Computed values

With r2SCAN+rVV10, we obtain for Rb₆PdGe₄Cl₂₄ (100) [Cm] a surface energy of 0.16 J/m².
Calculations on BeGe3O7 [Cmcm] with r2SCAN yield a shear modulus of 69 GPa and a Young's modulus of 179 GPa.
Calculations on ScInN₂ [P6̄m2] (temperature: 300) with r2SCAN yield a lattice thermal conductivity along c at 300 K by the Boltzmann equation in r2SCAN of 37.89 W/(m K).
Calculations on ZnSiO₃ [P2₁] with r2SCAN yield a static permittivity of 5.5.
With r2SCAN, we obtain for Zr₃Mo₃SiC₅ [R3m] a volume of 12.3 Å³ per atom.
Calculations on Zr₂Co₂GeTe [R3m] with r2SCAN with the gap of HSE06, with independent particles yield a film's extinction coefficient k at 365 nm of 3.06 and a film's refractive index n at 365 nm of 4.57.
With r2SCAN, we obtain for Ni8Cu [I4/mmm] an energy of formation of 0.03 eV per atom.
Calculations on Cu3Be2B3S8 [P-4] with HSE06 yield a theoretical band gap of 2.89 eV.